Calculated properties

1. ZrPtSSe3 (space group P3m1, No. 156): rVV10 (remark: without LO-TO splitting) highest phonon wavenumber at q = 0 (without LO–TO splitting) 293 1/cm
2. Sc2PdAl6 intermetallic (space group P-3m1, No. 164): PET-MAD-S 1.6 (machine-learned potential) (remark: without LO-TO splitting) highest phonon wavenumber at q = 0 (without LO–TO splitting) 373 1/cm
3. In2Se2S (space group Cm): rVV10 (remark: without LO-TO splitting) highest phonon wavenumber at q = 0 (without LO–TO splitting) 277 1/cm
4. L21 MnCu2Al: DFT (LDA) (remark: without LO-TO splitting) highest phonon wavenumber at q = 0 (without LO–TO splitting) 301 1/cm
5. TlInZnSiTe4 (space group I222), +0.5% uniaxial strain along [100]: DFT-PBEsol (remark: without LO-TO splitting) highest phonon wavenumber at q = 0 (without LO–TO splitting) 331 1/cm
6. W5MoN6 (tungsten molybdenum nitride) (space group P3m1, No. 156): PET-OMat-S (machine-learned potential) (remark: without LO-TO splitting) highest phonon wavenumber at q = 0 (without LO–TO splitting) 721 1/cm
7. ordered Rb0.5K1.5NaAs (space group P3m1, No. 156): DFT-PBEsol (remark: without LO-TO splitting) highest phonon wavenumber at q = 0 (without LO–TO splitting) 160 1/cm
8. MgSc2Pd3 intermetallic (space group P4/mmm, No. 123), under 10 GPa: MACE-MPA-0 (machine-learned potential) (remark: without LO-TO splitting) highest phonon wavenumber at q = 0 (without LO–TO splitting) 314 1/cm
9. SnPbGe3Si3 (space group Pm, No. 6): PET-OMAD-S (machine-learned potential) (remark: without LO-TO splitting) highest phonon wavenumber at q = 0 (without LO–TO splitting) 379 1/cm
10. two-layer pseudowollastonite (CaSiO3) (space group C2/c), +2% biaxial strain in the (001) plane, other dimensions held: DFT-PBEsol (remark: without LO-TO splitting) highest phonon wavenumber at q = 0 (without LO–TO splitting) 1123 1/cm
11. D022 NbAl3, uniaxially strained by -1% along [100]: hybrid DFT (HSE06) (remark: without LO-TO splitting) highest phonon wavenumber at q = 0 (without LO–TO splitting) 369 1/cm
12. Ta2Fe3Mn intermetallic (space group R-3m, No. 166): MACE-MPA-0 (machine-learned potential) (remark: without LO-TO splitting) highest phonon wavenumber at q = 0 (without LO–TO splitting) 327 1/cm